Calculated properties

r2SCAN run on amorphous ternary oxide containing indium and gallium in a mole ratio of 1 to 1, Ga atom (bonded to 4 O; 2.40 Å from the defect) at interstitial H (charge -1; as a hydroxyl; nearest metals Ga at 2.4 Å, Ga at 2.6 Å, Ga at 2.6 Å, In at 2.7 Å and In at 3.4 Å) (remark: not checked against measurements; a learned potential made the glass; metals trap two of the electrons, and in HSE06 such forms are almost never as stable as charge +1; without the cell's charged background, about 0.2 eV higher per unit of positive charge; with the core hole its sign may differ) finished: initial-state gallium 1s core-electron binding energy minus its mean value in the film without defects = 0.15 eV, initial-state Ga 1s core-level shift (CLS) from the same atom's binding energy in the pristine structure = 0.13 eV